reaction Al(acac)(CH3)2* → Al(CH3)2* + acac* on Mo(111), acac: acetylacetonate; harmonic transition-state theory on r2SCAN+rVV10//rev-vdW-DF2 (remark: the same calculation in rev-vdW-DF2 missed its lab check on barriers; the barrier may be far too high, as the path may not begin at the reactant's lowest pose); log10 kf(200 °C) in s⁻¹ 7.7; log10 kf(300 °C) in s⁻¹ 8.6; log10 kf(400 °C) in s⁻¹ 9.2; base-10 logarithm of the per-site reverse rate constant in s⁻¹ at 300 °C and unit coverages 4.3; log10 of the reaction probability per gas-surface collision at 300 °C 0.0